HSE06 hybrid DFT run on an O vacancy with added 2 H near the interface of amorphous HfO2 on amorphous In3GaZn2O8, 0.1 Å into the amorphous HfO2 from interface 1 (remark: one site in one model; shallow levels aren't counted; the passivant doesn't stay bonded at the defect; a nearby site is lower; a lower state of another sort isn't counted) finished: equilibrium charge state over the entire bandgap of amorphous In₃GaZn₂O₈ = 4 e